layer of atomic O on the Al-terminated Al3Ti(110) surface, 10.0 at./nm² of O
functional: rev-vdW-DF2
remark: this method missed its lab check on pure metals; the layer reconstructs the surface, and other reconstructions may be lower; metastable, as a structure with one of the layer's atoms under the surface lies lower
mean adsorption energy per O atom (O taken from gaseous H2O minus H2, negative if exothermic): -1.87 eV

β-Si3N4(0001) surface with 6.0 NH2/nm² and 6.0 NH/nm², reaction N-H* + SiH2(NEt2)2 → N-SiH2(NEt2)* + HNEt2 (first ligand exchange), 1.50 nm² supercell
functional: ωB97M-V//r2SCAN+rVV10
remark: not checked against measurements
adsorption energy before reaction (negative if bound): -0.71 eV
reaction energy (from the separated reactants to the separated products): -0.49 eV
reaction energy (from the separated reactants to the separated products, at the best site found): -0.56 eV
reaction energy (from the separated reactants to the adsorbed products, before desorption): -0.85 eV
desorption energy of the gaseous product: 0.36 eV

H atom transfer from adsorbed COH to the Al-terminated RuAl(100) surface, leaving CO*
functional: harmonic transition-state theory on r2SCAN+rVV10//rev-vdW-DF2
remark: the same calculation in rev-vdW-DF2 missed its lab check on barriers
log10 of the forward rate constant in s⁻¹ (200 °C): 4.7
log10 of the forward rate constant in s⁻¹ (300 °C): 6.1
log10 of the forward rate constant in s⁻¹ (400 °C): 7.2
log10 of the backward rate constant in s⁻¹ (300 °C, per site at unit coverages): -3.6

[Ni(H2O)6]²⁺ + SO4²⁻ = [Ni(SO4)(H2O)5] + H2O (aqueous), ligand, in any protonation state: sulfate
functional: LC-ωPBE-D3(BJ)/SMD//B3LYP-D4 with no outer waters
remark: the same calculation in ωB97M-V/SMD missed its lab check; the method's mean absolute error on like measurements is 8.8 log units
log10 of the binding constant at 25 °C: 11.0